First-principles data

[LC-ωPBE] AlAsGa₂STe₂ in Cm (remark: doubtful: it includes the strain energy of another functional's geometry): energy of mixing from Ga2AlAsTe3 and Ga2AlAsS3 in the Cm structure = -8.985 meV/atom